Within DD-PBE0 on HSE06 geometries, the (V$_{\mathrm{Ga}}$ + Be$_{\mathrm{Ga}}$) complex in monoclinic Ga$_2$O$_3$ (S = 1/2 center of charge -1 and roughly C1 symmetry, on one Ga site coordinated by 4 O at 1.84 Å on average and another by 6 O at 2.00 Å on average) (remark: this charge is never the stable one; the ground state is unsure) is found to have a total spin population on the Be atoms of 0.00 electrons, a total spin population on the Ga atoms of 0.00 electrons and a total spin population on the O atoms of 1.00 electrons. The point defect Be$_{\mathrm{Si}}$ in 3C-SiC (F$\bar{4}$3m, No. 216) (3C structure, defect charge -1, electron spin 1/2, nearly C3v-symmetric) was studied in r2SCAN on HSE06 geometries, where its total spin population on the Be atoms equals 0.05 electrons, its total spin population on the C atoms equals 0.91 electrons and its total spin population on the Si atoms equals 0.04 electrons. Within r2SCAN on HSE06 geometries, the point defect Be$_{\mathrm{Si}}$ in Si (-1 charge state, S = 1/2, symmetry close to Cs) (remark: probably depends on the cell's size) is found to have a total spin population on the Be atoms of 0.09 electrons and a total spin population on the Si atoms of 0.91 electrons. Be on C's site next to Mg on C's site in C (Fd-3m) (charge 0, spin 1, about C3v symmetry) was studied in r2SCAN on HSE06 geometries, where its total spin population on the Be atoms equals 0.01 electrons, its total spin population on the C atoms equals 1.91 electrons and its total spin population on the Mg atoms equals 0.09 electrons.